* SrCd3Al2 in #191: r2SCAN+SOC heat of formation -0.13 eV per atom
* BaSr4Mg4 in #139: WC (remark: doubtful: it includes the strain energy of another functional's geometry) heat of formation -0.03 eV per atom
* Mg4AlSe5 in #139: BLYP (remark: doubtful: it includes the strain energy of another functional's geometry) heat of formation -1.20 eV per atom
* BaGe2P2 in #166: LDA (remark: doubtful: it includes the strain energy of another functional's geometry) heat of formation -0.41 eV per atom
* Hf2TiFe4Ge4 in #71: GGA-PBEsol heat of formation -0.49 eV per atom
* V2SnS4Se2 in P3m1: r2SCAN+rVV10 (remark: doubtful) heat of formation -0.63 eV per atom
* Sc4SiGeTe2 in P2/m: GGA-PBEsol heat of formation -1.03 eV per atom
* Pb2Sn2HgS5 in #8: GGA-PBEsol heat of formation -0.42 eV per atom
* In2S2Se in #109: PET-OMat-S (machine-learned potential) heat of formation -0.54 eV per atom
* CrFe3 in Pm-3n: PET-OMat-S (machine-learned potential) heat of formation 0.06 eV per atom
* C3H6S in #14: rVV10 heat of formation -0.12 eV per atom
* SmPtGe in Cmcm: GGA-PBEsol heat of formation -0.98 eV per atom
* ZrNbZn6 in #38: MACE-MPA-0 (machine-learned potential) heat of formation -0.22 eV per atom
* CoPt4Ni3 in #139: GGA-PBEsol heat of formation -0.09 eV per atom
* ZrPd2In in P4/mmm: r²SCAN heat of formation -0.65 eV per atom
* Sr2AgPd3Al4 in #115: revTPSS (remark: doubtful: it includes the strain energy of another functional's geometry) heat of formation -0.53 eV per atom
* KRb2Ag3O6 in #12, C2/m order with 33% unlike pairs: HSE heat of formation -0.54 eV per atom
* Mg2MnSe3 in #44: MS2 (remark: doubtful: it includes the strain energy of another functional's geometry) heat of formation -1.08 eV per atom
* Ni4AuAl3 in #123: r²SCAN heat of formation -0.52 eV per atom
* ordered NaBr0.5I0.5 in #74: WC (remark: doubtful: it includes the strain energy of another functional's geometry) heat of formation -1.75 eV per atom
* MnPt2Cd in #123: HSE heat of formation -0.66 eV per atom
* GaAl3B2N6 in #156: GGA-PBEsol heat of formation -1.01 eV per atom
* AgH4WNO4 in #82: rev-vdW-DF2 heat of formation -1.04 eV per atom
* BeCu2PbS4 in #121: r²SCAN heat of formation -0.53 eV per atom
* MnIr3O8 in R-3m: LDA (remark: doubtful: it includes the strain energy of another functional's geometry) heat of formation -1.05 eV per atom
* HgPbF6 in #148: r2SCAN+rVV10 heat of formation -1.93 eV per atom
* TlMnF6 in #148: GGA-PBEsol heat of formation -2.10 eV per atom
* PuGe3 in #221: PET-OMat-S (machine-learned potential) (remark: not the ground state) heat of formation -0.42 eV per atom
* Zr2CoPtCu2Al2 in #115: GGA-PBEsol heat of formation -0.58 eV per atom
* C3S2 in #64: rev-vdW-DF2 heat of formation 0.56 eV per atom
* TlCu2InCl6 in #148: WC (remark: doubtful: it includes the strain energy of another functional's geometry) heat of formation -0.84 eV per atom
* MgTaPtAu in #119: vdW-DF3-opt2 (remark: doubtful: it includes the strain energy of another functional's geometry) heat of formation -0.49 eV per atom